Computed values

DFT-PBEsol gives an In$_5$PAsSb$_3$(11$\bar{2}$0) slab (R3m, No. 160) (8.9-Å-thick slab) an average distance from each atom to its closest neighbor of 2.674 Å, a geometric slab thickness excluding atomic radii of 7.713 Å and a shortest interatomic distance of 2.521 Å.

DFT-PBE predicts that a SrCu$_2$O$_3$(100) slab (Pmmn, No. 59) (6.0-Å-thick slab) has an average distance from each atom to its closest neighbor of 2.020 Å, a geometric slab thickness excluding atomic radii of 4.104 Å and a shortest interatomic distance of 1.873 Å.

DFT-PBE predicts that an AgCu$_2$Sn(100) slab (Ama2, No. 40) (8.9-Å-thick slab) has an average distance from each atom to its closest neighbor of 2.655 Å, a geometric slab thickness excluding atomic radii of 7.019 Å and a shortest interatomic distance of 2.566 Å.

DFT-PBEsol gives a Ga$_2$Al$_3$P$_2$As$_3$(11$\bar{2}$0) slab (R3m, No. 160) (4.0-Å-thick slab) an average distance from each atom to its closest neighbor of 2.348 Å, a geometric slab thickness excluding atomic radii of 2.594 Å and a shortest interatomic distance of 2.282 Å.

rVV10 predicts that a two-dimensional crystal of SnPtSe$_4$ (P2/m, No. 10) (thickness of 4 layers) has an average distance from each atom to its closest neighbor of 2.608 Å, a vertical distance between the top and bottom atoms of 19.91 Å and an average layer spacing d$_{avg}$ of 5.619 Å.

PBE+D3(BJ) gives a sheet of CuAlI4 (C2/m) (1 layer) an average distance from each atom to its closest neighbor of 2.762 Å, a vertical distance between the top and bottom atoms of 3.313 Å, a lattice parameter a of 3.995 Å and a lattice constant b of 6.938 Å.

DFT-PBEsol gives the (110) surface of Sc2ZnAl (Fm-3m) (9.4 Å film) an average distance from each atom to its closest neighbor of 2.849 Å, a geometric slab thickness excluding atomic radii of 7.217 Å and a shortest interatomic distance of 2.814 Å.

DFT-PBEsol predicts that a (010) film of Sc2Pt3Si2 (about 9 Å thick, with Lu for the outermost Sc) has an average distance from each atom to its closest neighbor of 2.531 Å, a vertical distance between the top and bottom atoms of 7.187 Å and a distance from a substituent to the closest unsubstituted atom of the slab of 2.829 Å.

DFT-PBEsol predicts that a CsRb(010) slab (P2$_1$/m, No. 11) (12.6-Å-thick slab) has an average distance from each atom to its closest neighbor of 4.971 Å, a geometric slab thickness excluding atomic radii of 8.471 Å and a shortest interatomic distance of 4.961 Å.

DFT-PBEsol predicts that a cadmium tin phosphide(11$\bar{2}$0) slab (R3m, No. 160) (6.2-Å-thick slab) has an average distance from each atom to its closest neighbor of 2.479 Å, a geometric slab thickness excluding atomic radii of 4.820 Å and a shortest interatomic distance of 2.417 Å.

DFT-PBEsol predicts that a PbSi$_2$Ge$_3$(010) slab (Imm2, No. 44) (6.1-Å-thick slab) has an average distance from each atom to its closest neighbor of 2.474 Å, a geometric slab thickness excluding atomic radii of 5.128 Å and a shortest interatomic distance of 2.368 Å.

DFT-PBE predicts that the (11-20) surface of In2GaPAs2 (P3m1) (4.2 Å film) has an average distance from each atom to its closest neighbor of 2.482 Å, a geometric slab thickness excluding atomic radii of 2.901 Å and a shortest interatomic distance of 2.316 Å.